SiSSe in P3m1, atomically thin sheet, 1L by r²SCAN+D3(BJ) (remark: doubtful) -> electron affinity (EA) 5.2 eV